Simulation summary

Task: estimate the r2SCAN+rVV10 result for Mo2 S1 Te3 (Cm).
Answer: average distance between S and its 3 nearest neighbours 2.414 Å and average distance between Te and its 3 nearest neighbours 2.723 Å